First-principles data

Within r²SCAN, a neutral Ta vacancy in TaSiC2 (P3m1) (36-atom cell) is found to have a mean radial displacement of the defect's first coordination shell (positive outward) of 0.148 Å and a greatest distance moved by any host atom of 0.454 Å.

Within PBEsol, Cd4Te3Se (No. 215) is found to have a calculated largest energy gap near the Fermi level of 0.504 eV and a calculated electronic gap between occupied and empty levels of 0.504 eV.

TaNbN (No. 129) was studied in PBE+rVV10L, where its density of states N(E) averaged over approximately EF ± 0.2 eV equals 0.541 states/eV per atom.

LaIrGe3(100) (No. 107) (film thickness 6.7 Å) was studied in PBE, where its average nearest-neighbor distance equals 2.595 Å, its separation of the film's two opposite outermost atomic planes equals 4.739 Å and its minimum interatomic distance equals 2.391 Å.

A vanadium substitutional on Zr in ZrNbCN (No. 123) (dopant: V, 25%) was studied in PBE, where its density of states N(E) averaged over approximately EF ± 0.4 eV equals 0.421 states/eV per atom and its spin polarisation near the Fermi level equals 2.65 %.

CuNiCo4S8 (No. 216) was studied in PBEsol, where its volume equals 14.3 A^3/atom.

SnSi3 (No. 156) was studied in PET-OMAD-S (machine-learned potential), where its volume equals 23.2 A^3/atom.

Within PBE+D3(BJ), InAl4P3As2(010) (No. 8) (film thickness 4.0 Å) (remark: doubtful: it includes the strain energy of another functional's geometry) is found to have a specific surface energy of 0.80 J m-2.

PtPdSe2S2(001) (No. 14) (film thickness 8.4 Å) was studied in LDA, where its ionization energy equals 5.00 eV.

Within HSE06, Ge3STe2 (No. 8) is found to have a calculated direct band gap of 0.720 eV.

Within PBEsol, Ge2Sb2Te5(010) (No. 8) (film thickness 6.0 Å) is found to have an average nearest-neighbor distance of 2.736 Å, a separation of the film's two opposite outermost atomic planes of 3.619 Å and a minimum interatomic distance of 2.682 Å.

Within TPSS, a P substitutional on S (P_S) (site 2 of 3) in Sn4S7Se (No. 160) (1-in-14 replacement) (remark: doubtful) is found to have a M_tot per cell of 1 Bohr magnetons and a highest spin magnetic moment among all atomic sites of 0.227 Bohr magnetons.